First-principles data

SnZn2GeP4 in I-4 by DFT (r2SCAN) → calculated energy gap 1.39 eV
cubic Ag2O by hybrid DFT (HSE06) → calculated energy gap 1.18 eV; vs experiment: band gap = 1.4 eV (direct, approximate)
cubic BaSnO3 in Pm-3m by HSEsol → calculated energy gap 2.47 eV; vs experiment: band gap = 3.1 eV (perovskite)
(110)-oriented CdZnTe2 surface in I-42d, thickness t = 4.5 Å by PBE0@PBE → calculated energy gap 3.62 eV
In3AlPAs3 in Amm2 by DFT (PBEsol) → calculated energy gap 0.34 eV
(110)-oriented zincblende CdSe surface, thickness t = 4.4 Å by HSEsol → calculated energy gap 2.74 eV; vs experiment: bulk CdSe (zincblende, F-43m): band gap = 1.7 eV (300 K)
AgP2 in P21/c by HSE06@PBE → calculated energy gap 1.26 eV
SnO2, thin film exposing the (001) face, thickness of about 8 Å, with substitution of the outermost Sn by V by hybrid DFT (HSE06) → calculated energy gap 3.21 eV
(11-20)-oriented Al2CaSi2 surface in P-3m1, thickness t = 4.1 Å by DFT (PBEsol) → calculated energy gap 0.70 eV; vs experiment: bulk Al2CaSi2 (Al2CaSi2 type, P-3m1): band gap = 0 eV (a metal, no gap)
BiMn in P63/mmc by DFT (r2SCAN) → calculated energy gap 0.00 eV; vs experiment: band gap = 0 eV (low-temperature phase, NiAs type, metallic, no gap)
SnCs4GeI7Cl5 in P1 by PW91 → calculated energy gap 0.59 eV
H2YGaO4 in Pm by HSE06@PBE → calculated energy gap 4.78 eV
In4PAs3 in Pmm2 by DFT-LDA → calculated energy gap 0.00 eV
YScInN3 in I4mm, (110) surface, 4.7 Å film by hybrid DFT (HSE06) → calculated energy gap 1.55 eV
ScSbGa2YN5 in Imm2 by DFT (PBEsol) → calculated energy gap 0.00 eV
Na2CuInP2 in P-4m2, (001) surface, 7.1 Å film by DFT-LDA (remark: doubtful: the gap is so narrow that the bands may be crossed or inverted) → calculated energy gap 0.04 eV